Calculated properties

| formula | case | theory | remark | ¹⁷O C_Q [MHz] |
|---|---|---|---|---|
| non-crystalline InGaZnO4 | O atom (bonded to 1 In, 1 Ga and 2 Zn; 3.93 Å from the defect) at an O vacancy holding one H (charge -1; as H on metal; the missing O was bonded to 3 In and 1 Zn; nearest metals In at 2.1 Å, Zn at 2.3 Å, In at 2.5 Å, In at 2.8 Å and Ga at 3.0 Å) | HSE06 on r²SCAN geometries | such values missed their lab check; a learned potential made the glass; it may ionize in a larger cell; metals trap two of the electrons, and in HSE06 such forms are almost never as stable as charge +1; includes a lasting rearrangement of the glass | -2.38 |
| amorphous phase of In-Ga-Zn-O with 4:1:1 cation stoichiometry | O atom (bonded to 2 In, 1 Ga and 1 Zn; 2.98 Å from the defect) at interstitial H (charge -1; as H on metal; nearest metals Zn at 1.6 Å, In at 1.8 Å, In at 3.0 Å, Ga at 3.2 Å and In at 3.2 Å) | LAK on r²SCAN geometries | such values missed their lab check; a learned potential made the glass; usually not the lowest form at this charge | -2.16 |